Simulation summary

At the GGA-PBE level, Tb<sub>3</sub>MnBi<sub>5</sub> (P6<sub>3</sub>/mcm, no. 193) shows an a of 9.451 angstrom and a lattice constant c of 6.494 angstrom. Experimentally, HfSiO4 (tetragonal, I41/amd) has a density of 7 g/cm³ (298 K). At the r²SCAN level, HfSiO<sub>4</sub> (P2, no. 3) shows an a of 5.694 angstrom, a unit-cell edge length b of 6.156 angstrom, a lattice constant c of 9.469 angstrom, a density ρ of 4.064 g/cm^3, a mean distance to the closest neighbouring atom of 1.702 angstrom and an angle between the a and c axes of the conventional cell of 92.04 °. According to GGA-PBEsol, TiMoP (Pmn2<sub>1</sub>, no. 31) has an a of 3.300 angstrom, a unit-cell edge length b of 6.507 angstrom, a lattice constant c of 7.817 angstrom, a density ρ of 6.917 g/cm^3, a mean distance to the closest neighbouring atom of 2.435 angstrom and a minimum first-shell coordination distance d<sub>min</sub> of Ti of 2.400 angstrom. According to GGA-PBEsol, Sr<sub>2</sub>HfMnO<sub>6</sub> (P4/mmm, no. 123) (remark: not the ground state) has an a of 3.988 angstrom, a lattice constant c of 7.795 angstrom, a density ρ of 6.758 g/cm^3, a mean distance to the closest neighbouring atom of 2.087 angstrom, a minimum first-shell coordination distance d<sub>min</sub> of Hf of 1.994 angstrom and a first-shell Hf bond distance (max.) of 2.063 angstrom.